Computed values

hexagonal Sc₃ZnAl₃Si₂ (P-62m, No. 189) by r2SCAN+SOC => DOS within ~0.4 eV of EF 0.445 states/eV per atom
orthorhombic PtNi₃Zn₄ (Pmmm, No. 47), neutral V_Ni (next to 2 Ni, 2 Pt and 8 Zn), 32-atom supercell by DFT (r2SCAN) (remark: doubtful: the average over energy may be far from the value at the Fermi level itself, and can even change the other way) => DOS within ~0.4 eV of EF 0.336 states/eV per atom
orthorhombic Sr₂Pt₃NiAl₄ (C222, No. 21) by hybrid DFT (HSE06) => DOS within ~0.4 eV of EF 0.399 states/eV per atom
trigonal Hf₅Si₃ (P-31m, No. 162), Mo_Hf (8-fold site), sublattice concentration 1/30 by DFT-LDA => DOS within ~0.4 eV of EF 0.498 states/eV per atom
cubic Ni₇Sn (Fm-3m, No. 225), Pt_Ni (next to 12 Ni), sublattice concentration 1/28 by DFT (PBEsol) => DOS within ~0.4 eV of EF 1.351 states/eV per atom, spin polarization near the Fermi level -33.32 %, maximum spin magnetic moment on a single atom 0.585 Bohr magnetons
tetragonal Nb₂Al (I4/mcm, No. 140), Zn_Al, sublattice concentration 1/16 by HSE12 => DOS within ~0.4 eV of EF 0.455 states/eV per atom
D0c Pt₃Al, Ta_Pt (site 1 of 2), sublattice concentration 1/24 by hybrid DFT (HSE06) => DOS within ~0.4 eV of EF 0.343 states/eV per atom
tetragonal HfUN₂ (P4/mmm, No. 123) by DFT (r2SCAN) => DOS within ~0.4 eV of EF 0.859 states/eV per atom, shear modulus (VRH average) 138.5 GPa, E_Hill 352.9 GPa, E_mix (ref. UN and HfN, both Fm-3m) 60.80 meV/atom, isotropic Poisson ratio (VRH) 0.275, longitudinal sound speed in the polycrystalline material 5.575 km s⁻¹
Cu2Sb-type MnAlGe (P4/nmm, No. 129), Sb_Al, sublattice concentration 1/8 by r2SCAN+rVV10 => DOS within ~0.4 eV of EF 0.417 states/eV per atom, spin polarization near the Fermi level 14.70 %, net magnetic moment of the simulation cell (spin only) 21.63 Bohr magnetons, maximum spin magnetic moment on a single atom 2.999 Bohr magnetons
orthorhombic Ti₃NbGe₈ (C222, No. 21) by vdW-DF3-opt1 => DOS within ~0.4 eV of EF 0.348 states/eV per atom
tetragonal Co₂Pt₂PdNi (P4mm, No. 99) by MS1 => DOS within ~0.4 eV of EF 0.801 states/eV per atom, spin polarization near the Fermi level -47.39 %, maximum spin magnetic moment on a single atom 2.062 Bohr magnetons
hexagonal Ti₂ZnAl₃ (P6₃/mmc, No. 194) by DFT (PBEsol) => DOS within ~0.4 eV of EF 0.662 states/eV per atom, shear modulus (VRH average) 90.95 GPa, E_Hill 217.7 GPa, single-crystal elastic constant C11 248.9 GPa, single-crystal elastic constant C12 47.43 GPa, single-crystal elastic constant C13 60.85 GPa